## LaCu2Au10 (space group Fmmm, no. 69)
r²SCAN results
intensity reflection coefficient at 450 nm: 50 %
intensity reflection coefficient at 550 nm: 59 %
intensity reflection coefficient at 633 nm: 66 %
intensity reflection coefficient at 650 nm: 67 %

## Zr3ON (space group R-3, no. 148)
r²SCAN results
intensity reflection coefficient at 450 nm: 42 %
intensity reflection coefficient at 550 nm: 45 %
intensity reflection coefficient at 633 nm: 50 %
intensity reflection coefficient at 650 nm: 51 %

## CaMgAgIn (space group F-43m, no. 216)
r²SCAN results
intensity reflection coefficient at 450 nm: 56 %
intensity reflection coefficient at 550 nm: 71 %
intensity reflection coefficient at 633 nm: 70 %
intensity reflection coefficient at 650 nm: 69 %

## CaIrBi2 (space group P4/nmm, no. 129)
r2SCAN+rVV10 results
intensity reflection coefficient at 450 nm: 45 %
intensity reflection coefficient at 550 nm: 64 %
intensity reflection coefficient at 633 nm: 56 %
intensity reflection coefficient at 650 nm: 54 %